Calculated properties

MgZnO<sub>2</sub> (Pmc21) with 6.25% of the Zn sites occupied by Mo (1.3×10²¹ cm⁻³), ordered alloy, periodic array of neutral dopants, at the undoped r2SCAN lattice, third-lowest competing form, site symmetry m by DFT (r2SCAN) (remark: not checked against measurements) -> energy relative to the preferred form with site symmetry 1 0.29 eV, mean NN distance d<sub>NN</sub> of Mo 2.038 Å, shortest bond length around Mo 1.970 Å, max. Mo NN distance 2.154 Å, Mo displacement from the substitutional site 0.35 Å, total magnetic moment per dopant 1.03 Bohr magnetons